Simulation summary

ordered CeGe0.5Si0.5 in P2_1/m, No. 11 / DFT (r2SCAN) / magnetization M: 0.00 μ_B/atom
PtGeTe in P2_13, No. 198, (100)-oriented surface / DFT (r2SCAN) / surface formation energy: 0.83 J/m²